Calculated properties

Calculations on zinc-blende CdS (+3.6% uniaxial strain along [111], other dimensions held) with PBEsol yield an average nearest-neighbor distance of 2.553 angstrom, a shortest S nearest-neighbour distance of 2.553 angstrom and a largest S–ligand distance in the first coordination shell of 2.569 angstrom.